Calculated properties

* a-SiO2 with a surface OH coverage of 4.1 per nm², WCl5 adsorbed on a full inhibitor layer of acetic acid (bound by AcOH + OH* → C2H3O2* + H2O; 3.4 per nm²), less one molecule per cell,, 1.45 nm² cell, gas at 10 Pa: transition-state theory on r²SCAN+rVV10 (remark: not checked against measurements; one patch of a glass that a learned potential made; the slab has a lower form; with estimated vibrations) log10 of the equilibrium fractional coverage by the intact molecule, ignoring reactions (400 °C) -4.3